DFT results

r2SCAN+rVV10 run on HfMoS3Te [P3m1] finished: near-Fermi-level density of states (DOS, window half-width ≈ 0.2 eV) = 0.301 states/eV per atom
optB86b-vdW run on ordered NaGaS0.5Se1.5 [R3m] finished: near-Fermi-level density of states (DOS, window half-width ≈ 0.2 eV) = 0.922 states/eV per atom
HSEsol+SOC run on La2GeSi [Pmc21] finished: near-Fermi-level density of states (DOS, window half-width ≈ 0.2 eV) = 0.697 states/eV per atom
SOGGA run on intermetallic PtZnAg2 [P-6m2] finished: near-Fermi-level density of states (DOS, window half-width ≈ 0.2 eV) = 0.351 states/eV per atom, average band velocity magnitude at E_F = 8.554 10⁵ m/s, intraband plasma frequency ω_p (isotropic average) = 6.984 eV, intraband plasma energy for polarisation parallel to the basal plane = 7.644 eV, ħω_p,c = 5.428 eV, directionally averaged resistivity–mean free path product = 9.462 10⁻¹⁶ Ω m²
r²SCAN run on InGaBSb3 [Imm2] finished: near-Fermi-level density of states (DOS, window half-width ≈ 0.2 eV) = 0.043 states/eV per atom
LDA run on intermetallic Zr3Mg [Pmmm], on the lattice of Zr3Zn finished: near-Fermi-level density of states (DOS, window half-width ≈ 0.2 eV) = 0.939 states/eV per atom
r²SCAN run on intermetallic VFe4Pd [F-43m], on the lattice of NbFe4Pd (remark: doubtful) finished: near-Fermi-level density of states (DOS, window half-width ≈ 0.2 eV) = 0.601 states/eV per atom, degree of spin polarisation around E_F = -56.81 %, maximum site-projected spin moment = 2.792 μ_B
GGA-PBEsol run on AlB2-type magnesium diboride [P6/mmm], +3% uniaxial strain along [11-20] finished: near-Fermi-level density of states (DOS, window half-width ≈ 0.2 eV) = 0.238 states/eV per atom, average band velocity magnitude at E_F = 8.366 10⁵ m/s, E_strained − E_unstrained = 10.93 meV atom⁻¹, σ (uniaxial, tension positive) = 11.90 GPa
AM05 run on HfWTi2C4 [R3m], on the lattice of TaWTi2C4 finished: near-Fermi-level density of states (DOS, window half-width ≈ 0.2 eV) = 0.258 states/eV per atom
revTPSS run on lanthanum rhodium germanide LaRhGe [I41md] finished: near-Fermi-level density of states (DOS, window half-width ≈ 0.2 eV) = 0.601 states/eV per atom
HSE run on titanium gallium carbide Ti6Ga2C [P4/mmm] finished: near-Fermi-level density of states (DOS, window half-width ≈ 0.2 eV) = 0.636 states/eV per atom
r2SCAN+SOC run on tantalum niobium hafnium nitride TaNb2HfN4 [Pmm2] finished: near-Fermi-level density of states (DOS, window half-width ≈ 0.2 eV) = 0.389 states/eV per atom